At the r²SCAN level, an In atom (bonded to 5 O; 2.88 Å from the defect) at interstitial H (charge +1; as a hydroxyl; nearest metals In at 2.8 Å, Ga at 2.9 Å, In at 2.9 Å, In at 3.1 Å and In at 3.1 Å) in amorphous indium-gallium oxide (3:1 In:Ga) (remark: such values missed their lab check, which had only other elements; a learned potential made the glass; includes a lasting rearrangement of the glass) shows a quadrupole coupling C_Q of ¹¹⁵In of 199 MHz and a field-gradient asymmetry η of 0.67.

According to PBEsol ΔSCF on r2SCAN+rVV10 geometries, a surface O atom (bonded to H and Hf, and to Ga of the adsorbate; donating an H bond to O; 1.3 Å below the adsorbate-free surface's top heavy atom) beside intact adsorbed GaEt3 on a-HfO2 (6.7 OH/nm²) (surface coverage 0.84 nm⁻²) (remark: its lab check passed, but had no case like this; one small patch, and a learned potential made the glass) has a core-level O 1s binding energy (from the vacuum level of the adsorbate-free surface, calibrated to one measured line) of 535.62 eV and a core-level O 1s binding-energy shift (relative to the substrate's own line) of 1.11 eV.

At the optB88-vdW//rev-vdW-DF2 level, MoH2Cp adsorbed on Mo(110) (remark: the same calculation in rev-vdW-DF2 missed its lab check) shows a formation energy (against Mo(s), CH4(g) and H2(g)) of 3.35 eV.

At the HSE06-D3(BJ)//r2SCAN+rVV10 level, butanethiol adsorbed on Cu2O(100) with a bridging OH density of 5.6 nm⁻², as a model of the native oxide on Cu (surface cell area 1.43 nm²) (remark: not checked against measurements) shows a molecular adsorption energy (negative if bound) of -0.86 eV.

At the r2SCAN ΔSCF level, an O atom (neighbours Ga at 2.10 Å (which has 4 O), In at 2.13 Å (5 O), In at 2.13 Å (6 O), In at 2.19 Å (6 O); 3.84 Å from the defect) at interstitial H (charge -1; as H on metal; nearest metals Ga at 1.7 Å, Zn at 1.8 Å, Zn at 2.1 Å, Zn at 3.3 Å and Ga at 3.7 Å) in low-density non-crystalline InGaZnO4 (mass density 5.53 g/cm³) (remark: not checked against measurements; a learned potential made the glass; usually not the lowest form at this charge; includes a lasting rearrangement of the glass; without the cell's charged background, about 0.2 eV higher per unit of positive charge) shows a core-level O 1s binding-energy shift (relative to its element's mean in the defect-free film) of -0.19 eV.

At the HISS level, O at an interstitial site in amorphous In-Ga-Zn oxide (In:Ga:Zn = 4:1:1 at. ratio) (site geometry at q = 0: peroxide, O(1)–In 2.16, 2.18 Å, O(2)–Zn 2.07 Å, O(2)–In 2.32, 2.40 Å) (remark: a learned potential made the glass; not checked against measurements, and a related check on crystals missed; a single hole may be bound too weakly; one site in one model) shows an effective correlation energy U of -1.03 eV.

At the transition-state theory on optB88-vdW//r2SCAN+rVV10 level, the reaction O-[C3H9Si]* + WCl5 → O-WCl4* + [C3H9Si]Cl at a full inhibitor layer of (dimethylamino)trimethylsilane (bound by SiMe3(NMe2) + H* → SiC3H9* + C2H7N; 2.8 per nm²) on a-SiO2 (4.1 OH/nm²) (A = 1.45 nm², P = 10 Pa) (remark: not checked against measurements; one patch of a glass that a learned potential made; the slab has a lower form; with estimated vibrations) shows a Arrhenius activation energy of the reaction from the adsorbed state (400 °C) of 1.85 eV, a log10 of the rate constant of the reaction from the adsorbed state in s⁻¹ (400 °C) of -1.3, a log10 of the reverse rate constant in s⁻¹ (400 °C) of 7.0 and a log10 of the reaction probability per collision (400 °C) of -13.6.

At the r2SCAN with semicore states level, an O atom (bonded to 2 Ga and 1 Zn at 1.79 to 1.96 Å) in amorphous gallium-zinc oxide (2:1 Ga:Zn) (quenched, defect-free, sample ID 1) (remark: such values missed their lab check; a learned potential made the glass) shows a quadrupole coupling C_Q of ¹⁷O of 5.86 MHz.

At the rev-vdW-DF2 level, a single Ir adatom on hydroxylated α-Al2O3(0001), with 15.3 bridging OH per nm² (unreacted with the surface) (remark: the same calculation in r2SCAN+rVV10 missed its lab check) shows a binding energy against the free atom (positive if bound) of 1.58 eV.

According to r2SCAN+rVV10 with HSE06 band edges, Na substituting for In in ZB indium arsenide (at the chemical-potential limit giving the lowest formation energy, Δμ(Na) = -0.94 eV, Δμ(In) = -0.65 eV (elemental references)) (remark: not checked against measurements) has a formation energy with Fermi level at valence band top (charge 0) of 2.44 eV, a formation energy with Fermi level at valence band top (charge -1) of 2.57 eV and a formation energy with Fermi level in mid gap of 2.36 eV.

At the r2SCAN+rVV10 level, H2S adsorbed on bare Al(111) (coverage 0.91 per nm², intact) (remark: this method missed its lab check) shows an adsorption energy (negative if bound) of -0.29 eV.

According to HSE06-D3(BJ)//r2SCAN+rVV10 with a ωB97M-V cluster correction, the reaction Si-H* + Hf(NEtMe)4 → Si-Hf(NEtMe)3* + HNEtMe (ligand exchange on a hydrogen-ended surface) on Si(111), with one H on each top Si atom (1.15 nm² supercell) (remark: not checked against measurements) has an adsorption energy before reaction (negative if bound) of -0.86 eV, a reaction energy (from the separated reactants to the separated products) of -0.10 eV, a reaction energy (from the separated reactants to the adsorbed products, before desorption) of -0.46 eV and a desorption energy of the gaseous product of 0.36 eV.

At the r2SCAN+rVV10 level, planar-constrained hexagonal h-Al0.75Sc0.25N with 16.7% of the cations replaced by La (Al28Sc12La8N48 SQS supercell, one configuration, coherent with wurtzite (0001) at +1% biaxial strain) shows an effective coordination number of Al of 3.5, a mean bond length of Al of 1.887 Å, an effective coordination number of La of 4.0, a mean bond length of La of 2.323 Å, an effective coordination number of Sc of 4.1 and a mean bond length of Sc of 2.077 Å.

At the r2SCAN on r2SCAN+rVV10 geometries level, one Kr atom in amorphous Si3N4 (at one cell's bottleneck, in a ring of 6 Si and 6 N atoms, centred 1.71 Å from the nearest atom of the undisturbed glass, closest contact Kr to N 2.45 Å) (remark: not checked against measurements; a learned potential made the glass; bonds of the glass change) shows a barrier to permeation (highest point of the easiest path through the glass, relative to the free gas) of 9.06 eV and a barrier to diffusion (highest point of the easiest path through the glass, relative to the lowest site) of 7.03 eV.

At the ωB97X-D3(BJ) level, the reactant complex of the gas-phase reaction SiCl(CH3)3 + Si(O)(OSiH3)2 → Si(CH3)3(OSiCl(OSiH3)2) (singlet; second reactant: a molecular model of a silanone, which is an Si=O; surface modeled: silica) shows a Si-Cl distance (bond that the reaction breaks) of 2.18 Å, a Si-Cl Mayer bond order (bond that the reaction breaks) of 0.79, a Si-O distance (bond that the reaction forms) of 3.18 Å, a Si-O Mayer bond order (bond that the reaction forms) of 0.03, a Si-Cl distance (bond that the reaction forms) of 2.38 Å and a Si-Cl Mayer bond order (bond that the reaction forms) of 0.47.

At the ωB97M-V//r2SCAN+rVV10 level, (benzene)(1,3-cyclohexadiene)ruthenium adsorbed on Si0.5Ge0.5(100)-(2×1), with one H on each dimer atom (not dissociated, surface concentration 0.82E14 cm-2) (remark: not checked against measurements; one random arrangement of the alloy; at best metastable, as a reacted form is lower in r2SCAN+rVV10) shows an adsorption energy (negative if bound) of -0.73 eV.